- cubic IrBe5 (F-43m, no. 216): r2SCAN meta-GGA real dielectric function ε_1(633 nm) 0.47, dielectric loss factor ε″ at 633 nm wavelength 2.3
- tetragonal Zr3Zn2In (P4/mmm, no. 123): r2SCAN meta-GGA real dielectric function ε_1(633 nm) 0.74, dielectric loss factor ε″ at 633 nm wavelength 18
- tetragonal Zr5CoRu4 (P4/mmm, no. 123): r2SCAN meta-GGA real dielectric function ε_1(633 nm) 5.7, dielectric loss factor ε″ at 633 nm wavelength 23
- Ca2Pd4GaSi3 (P-4m2): r2SCAN meta-GGA real dielectric function ε_1(633 nm) -11, dielectric loss factor ε″ at 633 nm wavelength 14